DFT results

## formation of [Zn(C2O4)(OH)(H2O)2]⁻ from aqueous [Zn(C2O4)(H2O)4] with release of H2O and H⁺, ligand, in any protonation state: oxalate
PBE0-D3(BJ)/SMD//B3LYP-D4 with 12 explicit outer waters results
remark: the same calculation in ωB97M-V/SMD missed its lab check; the method's mean absolute error on like measurements is 2.2 log units
pKa (25 °C): 6.2

## the aqueous equilibrium [NbO(O2)(OH)2(H2O)2]⁻ ⇌ [NbO(O2)(OH)3(H2O)]²⁻ + H⁺, ligand, in any protonation state: peroxide
PBE0-D3(BJ)/SMD//B3LYP-D4 with no outer waters and a literature proton hydration energy results
remark: the same calculation in ωB97M-V/SMD missed its lab check; the method's mean absolute error on like measurements is 4.1 log units
pKa (25 °C): 13.7

## reaction [GeF(OH)3(H2O)](aq) ⇌ [GeF(OH)4]⁻(aq) + H⁺(aq)
ωB97M-V/C-PCM//B3LYP-D4 with no outer waters and a literature proton hydration energy results
remark: the same calculation in ωB97M-V/SMD missed its lab check
pKa (25 °C): 3.5

## reversible dissociation of C6H6O3(aq) to C6H5O3⁻(aq) and H⁺(aq), ligand, in any protonation state: maltolate
PBE0-D3(BJ)/SMD//B3LYP-D4 with 12 explicit outer waters results
remark: the method's mean absolute error on like measurements is 1.6 log units
pKa (25 °C): 6.0